Computed values

* CaCuSn [Pnma], As_Sn center, 1 in 8: r²SCAN+SOC density of states within about 0.4 eV of the Fermi energy 0.383 states/eV per atom
* SrRh6As4 [P-6m2], Sb substituting for As (9-fold site), 1 in 12: GGA-PBEsol density of states within about 0.4 eV of the Fermi energy 0.481 states/eV per atom
* Sc8BiSb5 [I-4], Pb_Sb center (site 1 of 2), 1 in 10: GGA-PBEsol density of states within about 0.4 eV of the Fermi energy 0.938 states/eV per atom
* WMoCuAl5 [P4/mmm], neutral Al-on-W antisite, 32-atom cell: WC density of states within about 0.4 eV of the Fermi energy 0.340 states/eV per atom
* MnAsS4, Si_As center in a sheet, 1 in 6: HISS density of states within about 0.4 eV of the Fermi energy 0.164 states/eV per atom, spin polarization near the Fermi level 22.16 %, M_tot per cell 13.67 Bohr magnetons, largest local magnetic moment (spin contribution) 3.392 Bohr magnetons
* NbIrNi4 [F-43m], V_Nb× center, 24-atom cell: HSE06 density of states within about 0.4 eV of the Fermi energy 0.557 states/eV per atom, spin polarization near the Fermi level -28.65 %, M_tot per cell 11.14 Bohr magnetons, largest local magnetic moment (spin contribution) 0.759 Bohr magnetons
* LaRuIn5 [P4/mmm], La_In× center (11-fold site), 28-atom cell: HSE06 density of states within about 0.4 eV of the Fermi energy 0.352 states/eV per atom
* CaY2AlO [P4/mmm]: GGA-PBEsol density of states within about 0.4 eV of the Fermi energy 0.428 states/eV per atom
* TiMoMn4 [F-43m], Sc_Ti center, 1 in 4: SCAN density of states within about 0.4 eV of the Fermi energy 1.341 states/eV per atom
* La2Ni3IrSn4 [C222], Ga_Sn center (site 2 of 3), 1 in 12: GGA-PBEsol density of states within about 0.4 eV of the Fermi energy 0.664 states/eV per atom
* HfTiNi2Cu2In2 [P-4m2], Tl_In center (site 1 of 2), 1 in 8: HSE06 density of states within about 0.4 eV of the Fermi energy 0.326 states/eV per atom
* Sc8C2Bi3Pb [Amm2]: HSE06 density of states within about 0.4 eV of the Fermi energy 0.569 states/eV per atom, energy relative to the composition-weighted average of Sc4CPb2 and Sc4CBi2 in their I4/mmm forms -2.578 meV/atom
* NbW4CN4 [P3m1], O_N center (site 2 of 4), 1 in 16: LDA density of states within about 0.4 eV of the Fermi energy 0.322 states/eV per atom
* Mg15Mn [P-6m2], neutral Mg vacancy (site 5 of 5), 48-atom cell: BLYP density of states within about 0.4 eV of the Fermi energy 0.474 states/eV per atom, spin polarization near the Fermi level -20.38 %, largest local magnetic moment (spin contribution) 3.572 Bohr magnetons
* Cs2ZnF5 [P4/mmm]: WC density of states within about 0.4 eV of the Fermi energy 0.575 states/eV per atom
* CuAl5 [P-3m1], V_Al× center (site 2 of 3), 24-atom cell: r²SCAN density of states within about 0.4 eV of the Fermi energy 0.341 states/eV per atom